Simulation summary

Formula, Space group, System, Method, Remark, Surface energy σ [J m⁻²]
orthorhombic W6TaMnSe16, "Amm2, No. 38", (100) face, r2SCAN meta-GGA, -, 0.04
trigonal Sn4ZnPt5Pd4Sc5, "P3m1, No. 156", (10-13) face, r2SCAN meta-GGA, -, 1.37
orthorhombic Ga2Ta, "Cmcm, No. 63", (021) face, r2SCAN meta-GGA, -, 1.82
CsCl-type AlIr, -, (110) face, r2SCAN meta-GGA, -, 1.97
monoclinic AuBi5Ag6Cs12Cl36, "C2/m, No. 12", (001) face, r2SCAN meta-GGA, -, 0.19
monoclinic RhNiP6, "C2/m, No. 12", (001) face, r2SCAN meta-GGA, -, 0.99
triclinic Zn3Ca5Ge4O16, "P-1, No. 2", (10-1) face, r2SCAN meta-GGA, -, 1.17
cubic TlIrSm4, "F-43m, No. 216", (311) face, r2SCAN meta-GGA, -, 1.10
tetragonal Al2Sr2S5, "P4_12_12, No. 92", (100) face, r2SCAN meta-GGA, -, 0.45
orthorhombic Al4PtRu3, "Pmmm, No. 47", (011) face, r2SCAN meta-GGA, -, 2.67
hexagonal AlCo3Nb2, "P6_3/mmc, No. 194", (11-23) face, r2SCAN meta-GGA, -, 2.63
cubic PbSi3C4, "P-43m, No. 215", (100) face, r2SCAN meta-GGA, may be polar, 1.81